Computed values

With r²SCAN, we obtain for ScNiAu2 (space group I-4m2, #119) an elastic stiffness constant C11 of 193 GPa, an elastic stiffness constant C12 of 141 GPa, an elastic stiffness constant C13 of 115 GPa, an elastic stiffness constant C33 of 222 GPa, an elastic stiffness constant C44 of 72.2 GPa and an elastic stiffness constant C66 of 81.7 GPa.

Calculations on Nb2VMo8 (space group P1, #1) with r²SCAN yield an elastic stiffness constant C11 of 352 GPa, an elastic stiffness constant C12 of 194 GPa, an elastic stiffness constant C13 of 192 GPa, an elastic stiffness constant C22 of 382 GPa, an elastic stiffness constant C23 of 170 GPa and an elastic stiffness constant C33 of 380 GPa.

With r²SCAN, we obtain for Ba2AuZn3Ge4 (space group P-4m2, #115) an elastic stiffness constant C11 of 99.0 GPa, an elastic stiffness constant C12 of 40.1 GPa, an elastic stiffness constant C13 of 46.9 GPa, an elastic stiffness constant C33 of 102 GPa, an elastic stiffness constant C44 of 43.8 GPa and an elastic stiffness constant C66 of 33.6 GPa.

Calculations on MgCu2Au2 (space group C2/m, #12) with r²SCAN yield an elastic stiffness constant C44 of 60.7 GPa, an elastic stiffness constant C55 of 37.8 GPa, an elastic stiffness constant C66 of 47.5 GPa, an elastic stiffness constant C15 of -25.6 GPa, an elastic stiffness constant C25 of -7.0 GPa and an elastic stiffness constant C35 of 18.9 GPa.

With r2SCAN+rVV10, we obtain for GaPSe3S (space group P1) an elastic stiffness constant C24 of -0.8 GPa, an elastic stiffness constant C25 of 0.7 GPa, an elastic stiffness constant C26 of 2.4 GPa, an elastic stiffness constant C34 of 1.6 GPa, an elastic stiffness constant C35 of -2.5 GPa and an elastic stiffness constant C36 of -0.8 GPa.

Calculations on neptunium sesquicarbide (Np2C3) (space group I-43d, #220) with r²SCAN yield an elastic stiffness constant C11 of 240 GPa, an elastic stiffness constant C12 of 53.0 GPa and an elastic stiffness constant C44 of 80.5 GPa.

Calculations on MnNi2Ga3 (space group P4/mmm, #123) with r²SCAN yield an elastic stiffness constant C11 of 181 GPa, an elastic stiffness constant C12 of 114 GPa, an elastic stiffness constant C13 of 121 GPa, an elastic stiffness constant C33 of 165 GPa, an elastic stiffness constant C44 of 90.9 GPa and an elastic stiffness constant C66 of 87.0 GPa.

With r²SCAN, we obtain for Y5ScAl6 (space group Immm, #71) an elastic stiffness constant C44 of 73.0 GPa, an elastic stiffness constant C55 of 10.7 GPa and an elastic stiffness constant C66 of 71.9 GPa.